Simulation summary

At the one-shot HSE06 on r²SCAN+rVV10 orbitals and geometries level, a free-standing (010) film of 6 cation layers cut from monoclinic (P21/c) Hf0.5Zr0.5O2 (Hf and Zr in alternate planes, with 2 × (O replaced by NH) on each face per 27 Å² cell) (remark: not checked against measurements) shows a surface energy (mean of both faces, relative to the crystal and free NH3 and H2O at 0 K) of 2.56 J/m², an energy relative to the bulk monoclinic (P21/c) phase and free NH3 and H2O at 0 K of 706.6 meV per cation and an energy change from the bare film (per O replaced by NH, taking up NH3 and giving off H2O, negative if favorable) of 0.996 eV.